| crystal | symmetry | system | theory | result | experiment |
|---|---|---|---|---|---|
| In₂AlP₂Sb | Imm2 | (010) facet, t_film = 4.3 Å | r2SCAN+D4 | calculated smallest direct gap 1.247 eV | - |
| Co2NiCu3 | P-3m1 | - | r2SCAN | density of states within about 0.4 eV of the Fermi level 0.669 states/eV per atom; spin polarisation near the Fermi level -59.20 %; largest spin moment on one atom 1.912 μB | - |
| PdAu3 | - | (111) film, about 9 Å thick, with Fe for the outermost Au | PBEsol | mean distance to the nearest neighbour 2.561 Å; height between the outermost atoms 6.857 Å; distance from a replaced site to the nearest atom of the rest of the film 2.605 Å | - |
| wurtzite aluminium arsenide | P6₃mc | - | GFN1-xTB (tight binding) | shear modulus (Hill average) 27.53 GPa; Young's modulus (Hill average) 72.69 GPa; elastic constant C11 106.5 GPa; elastic constant C12 54.29 GPa; elastic constant C13 37.78 GPa; elastic constant C33 134.4 GPa | AlAs (F-43m): shear modulus = 44 GPa, Young's modulus = 116 GPa |